First-principles data

Calculations on C2H4N4 (P21/c) with HSEsol yield a theoretical smallest direct gap of 6.079 eV and a hole mass (harmonic mean over directions) of 4.660 m_e. With hybrid DFT (HSE06), we obtain for Zr2Pt2GaBi (I-42d) (under biaxial strain of +2% in the (110) plane) a theoretical smallest direct gap of 1.051 eV, a hole mass (harmonic mean over directions) of 0.382 m_e, an energy relative to the unstrained cell of 12.18 meV/atom and a mean in-plane stress, positive in tension of 4.451 GPa. With rVV10, we obtain for C2H7N3O2 (P-1) (under biaxial strain of +1.2% in the (010) plane) a theoretical smallest direct gap of 3.540 eV. Calculations on pyrite-type platinum diphosphide with DFT (PBEsol) yield a theoretical smallest direct gap of 1.518 eV.